Computed values

r2SCAN, of the electrons alone predicts that LiLuO2 (space group Pnma) has a refraction index of 1.897 and a Δn of 0.113.

r2SCAN, of the electrons alone, at long wavelengths predicts that BaGa12O19 (space group P63mc) has a refraction index of 1.984 and a Δn of 0.020.

r2SCAN, of the electrons alone, at long wavelengths gives phenacite (Be2SiO4) a refraction index of 1.656 and a Δn of 0.014. In the lab, Be2SiO4 (R-3) shows a refractive index of 1.654 (phenacite, at 589 nm, single listed index) and a size of the birefringence of 0.016 (phenakite, single crystal, at 589 nm).

r2SCAN, of the electrons alone, at long wavelengths gives Pa4N6S (space group R-3m) a refraction index of 3.213 and a Δn of 0.106.

r2SCAN, of the electrons alone, at long wavelengths predicts that CaLi6Br8 (space group Fm-3m) has a refraction index of 1.780 and a Δn of 0.000.

r2SCAN, of the electrons alone, at long wavelengths gives Ta2O5 (space group I-4) a refraction index of 2.149 and a Δn of 0.058. When Ta2O5 (phase not stated) is measured, the refractive index is 2.28 (at 400 nm).

r2SCAN, of the electrons alone predicts that Zn2CaP2 (space group P-3m1) has a refraction index of 3.107 and a Δn of 0.066.

r2SCAN, of the electrons alone, at long wavelengths gives zircon-type LuAsO4 a refraction index of 1.852 and a Δn of 0.118.